DFT results

## ordered Mg0.5Cd0.5Te (I-42d)
GGA-PBEsol results
K_0: 39 GPa

## AgAl3As2Se2 (P-4m2)
GGA-PBEsol results
K_0: 66 GPa